{"formula": "AlAgNiTi₃", "sg": "I4/mmm", "xc": "r2SCAN meta-GGA", "remark": "doubtful: the cells may be in different spin or electronic states, so their differences needn't come from the stated change", "excess enthalpy over a mechanical mixture of P4/mmm Ti₃Ni₂Al and P4/mmm Ti₃Ag₂Al [meV per atom]": 74.59}